Computed values

* rhombohedral GeCl3 (space group R-3): LDA theoretical min. direct gap 3.366 eV
* trigonal potassium indium bismuth hydride KInBiH (space group P3m1): LDA theoretical min. direct gap 0.259 eV
* rhombohedral lutetium copper oxide LuCuO2 (space group R-3m): HSE06 theoretical min. direct gap 4.134 eV
* cubic sodium lead cobalt hydride NaPbCoH6 (space group F-43m): PBEsol theoretical min. direct gap 1.109 eV